First-principles data

Q: What does r²SCAN+rVV10//rev-vdW-DF2 give for Cu(hfac)(vtms) adsorbed on Al-terminated θ-CuAl2(001) precovered with 15.9 Al per nm² (1.83 nm² cell, hfac: hexafluoroacetylacetonate, vtms: vinyltrimethylsilane, SiC5H12) (remark: the same calculation in rev-vdW-DF2 missed its lab check on clean surfaces; the surface itself rearranges; a bond is so stretched that an adsorbate may be little more than its pieces; an adsorbed state may be short-lived; it may split as it lands)?
A: The adsorption energy ΔE_ads (exothermic negative) is -3.13 eV and the change in E_ads with respect to the pristine surface (positive = less strongly bound) is 0.42 eV.

Q: What does B2GP-PLYP-D3(BJ)//ωB97X-D3(BJ) give for the gas-phase dissociative ionization e⁻ + Ir(EtCp)(CO) → Ir(CO) + EtCp⁺ + 2 e⁻ (remark: not checked against measurements; a ground state's spin is unsure)?
A: The thermodynamic threshold energy at 0 K is 11.13 eV.

Task: estimate the rev-vdW-DF2 result for the elementary step RhF(ads) → Rh(ads) + F(ads) on the Si-terminated (011) surface of MnP-type RhSi (axes b < a < c).
Answer: length of the breaking Rh-F bond in the transition state 2.80 angstrom, rigid-slab imaginary frequency at the first-order saddle point, given as a positive number 44 1/cm, net Bader charge of the adsorbate at the transition state -1.28 e and zero-point energy correction to the forward activation energy 0.00 eV

Task: estimate the r²SCAN+rVV10 result for a wurtzite-phase Al0.67Sc0.33N (0001) layer between two grounded N-terminated TiN (111) contacts (8-cation-layer film, minority cations ordered in zigzag chains, NaCl-type TiN electrodes strained to the film's lattice, monodomain, sharp interfaces) (remark: the same calculation in HSE06 missed its lab check; the electrode is strained by up to 5.6%).
Answer: Φn (P pointing away from the interface) 2.50 eV, electron barrier height for polarization directed toward the interface 2.52 eV, Schottky barrier for holes ΦBp (P away from the contact) 0.77 eV and Schottky barrier for holes ΦBp (P toward the contact) 0.76 eV

Q: What does r²SCAN+rVV10 give for wurtzite GaN alloyed with Yb at 4.17% of the cation sites (σ = 0, single SQS configuration, Ga46Yb2N48)?
A: The theoretical density is 6.350 g/cm^3, the ω_eff,⊥ of the polar phonons (⊥ c) is 549 1/cm and the effective polar phonon frequency parallel to c is 522 1/cm.

Task: estimate the harmonic transition-state theory on optB88-vdW//rev-vdW-DF2 result for CH2C(CH2)NH* → CH2C(CH2)N* + H* on Cu(111) (remark: the same calculation in rev-vdW-DF2 missed its lab check on barriers).
Answer: log10 of the forward rate constant in s⁻¹ at 200 °C -3.1, log10 of the forward rate constant in s⁻¹ at 300 °C -0.2, log10 of the forward rate constant in s⁻¹ at 400 °C 1.8 and log10 of the backward rate constant in site⁻¹ s⁻¹ at 300 °C and unit coverages 5.1

Task: estimate the r²SCAN+rVV10//rev-vdW-DF2 result for the surface reaction Al(CH3)2_ads → Al(CH3)_ads + CH3_ads over Mo(110) (remark: the same calculation in rev-vdW-DF2 missed its lab check; no saddle, as the path falls straight to the products; the top lies below the separated reactants or products).
Answer: peak energy of the proposed reaction pathway with respect to the adsorbed reactant -0.10 eV

Task: estimate the HSE06-D3(BJ)//r²SCAN+rVV10 with a CCSD(T) cluster correction result for the reaction H* + H* → H2(g) (recombinative desorption) at two bonded surface atoms (Ge-H and Sn-H) on H-covered Ge(110) (1.36 nm² cell) (remark: not checked against measurements; the surface rearranged as it relaxed).
Answer: ΔE_rxn (separated products) 1.02 eV, ΔE_rxn (adsorbed products, before desorption) 0.95 eV and ΔE_des of the gaseous product 0.06 eV

Task: estimate the r²SCAN result for a Zn atom (bonded to 4 O; 2.91 Å from the defect) at interstitial H (charge -1; as H on metal; nearest metals Zn at 1.6 Å, Zn at 1.7 Å, Zn at 2.9 Å, Zn at 3.1 Å and In at 3.3 Å) in low-density non-crystalline InGaZnO4 (mass density 5.53 g/cm³) (remark: such values missed their lab check; a learned potential made the glass; usually not the lowest form at this charge).
Answer: zinc-67 quadrupolar coupling C_Q 22.4 MHz and quadrupolar asymmetry 0.32

Task: estimate the HSE06 ΔSCF on r²SCAN+rVV10 geometries result for an O atom (in C2F3O2; bonded to C, and to Al of the surface) of reacted CF3COOH (split into C2F3O2 (on Al) and H (on O)) on clean (0001) face of Al2O3 in the alpha phase (adsorbed at an areal density of 0.73/nm²) (remark: not checked against measurements; other products may be lower).
Answer: O 1s core-electron binding energy shift (ΔCEBE) relative to O bound to C in an isolated CF3COOH molecule -1.82 eV

Q: What does GGA-PBEsol give for wurtzite Al0.67Sc0.33N alloyed with Ga at 8.33% of the cation sites (film orientation (0001), -2% biaxial strain, Al28Sc16Ga4N48 simulation cell, one quasi-random structure) (remark: the same calculation in r2SCAN+rVV10 missed its lab check)?
A: The high-frequency relative permittivity ε∞ perpendicular to c is 5.48 and the high-frequency dielectric constant parallel to the c axis is 5.74.

Task: estimate the DD-r²SCAN result for a substitutional Cd impurity at the Si site (CdSi) in quartz (SiO2) in P3_221 (net magnetization 1 μB (q = -1), 0 μB (q = -2)).
Answer: ε(-/2-) − Ev 5.03 eV and Ec − ε(-/2-) 5.55 eV

Task: estimate the r²SCAN+rVV10 result for wurtzite Al0.67Sc0.33N alloyed with Ga at 16.7% of the cation sites (σ = 0, single SQS configuration, Al24Sc16Ga8N48).
Answer: cell volume normalized per cation site 23.37 Å3, axial ratio c/a 1.544 and average internal structural parameter u 0.3924

Q: What does harmonic transition-state theory on rev-vdW-DF2 give for the reaction Mo(OH)* → Mo* + OH* on Si-terminated hexagonal MoSi2(10-11) (remark: this method missed its lab check on barriers; the saddle has no imaginary mode on a rigid slab)?
A: The log10 of the forward rate constant in s⁻¹ at 200 °C is 3.9, the log10 of the forward rate constant in s⁻¹ at 300 °C is 5.3, the log10 of the forward rate constant in s⁻¹ at 400 °C is 6.2 and the log10 of the backward rate constant in site⁻¹ s⁻¹ at 300 °C and unit coverages is 9.2.

Q: What does ωB97X-D3(BJ) give for the insertion reaction MoO2Br2 + SiF2 → MoO2(SiBrF2)Br in the gas phase?
A: The transition-state entropy at 298 K and 1 bar (relative to the separated reactants, singlet path) is -154.1 J/(mol K) and the zero-point contribution to the transition-state enthalpy (relative to the separated reactants, singlet path) is 2.0 kJ/mol.

Q: What does r²SCAN-D4//ωB97X-D3(BJ) give for dissociative ionization of gaseous SiH2(OSiH3) to SiH2⁺ + SiH3O + 2e⁻ by electron impact (remark: not checked against measurements)?
A: The thermodynamic threshold energy at 0 K is 13.48 eV.